Simulation summary

| Formula | Functional | Remark | Partial charge on the product's scandium atom (Hirshfeld scheme) [e] | Partial charge on the product's silicon atom (Hirshfeld scheme) [e] |
|---|---|---|---|---|
| gas-phase insertion ScCp2Cl + SiH2 → Sc(SiH2Cl)Cp2 | ωB97X-D3(BJ) | the bond is only partly broken in the product | 0.30 | 0.09 |
| gas-phase insertion ScCp2Cl + SiF2 → Sc(SiClF2)Cp2 | ωB97X-D3(BJ) | the bond is only partly broken in the product | 0.31 | 0.29 |